When AlSi$_{2}$Bi in P1 is calculated with r2SCAN+rVV10, the enthalpy of formation is 0.1 eV per atom.
When InTi$_{2}$RuO$_{5}$ in Cmcm is calculated with r2SCAN+U, the enthalpy of formation is -2.2 eV per atom.
When YFeO3 in P63cm (transition: Néel) is calculated with r2SCAN linear response, the Curie-Weiss temperature from linear response is -953 K.
We ran r2SCAN+rVV10 on InS (indium monosulfide) in I4/mmm and found that its mass density is 5.54 g cm⁻³ and its energy of cohesion is 3.55 eV per atom. When InS (orthorhombic, Pnnm) is measured, the density is 5.2 g/cm³ (298 K).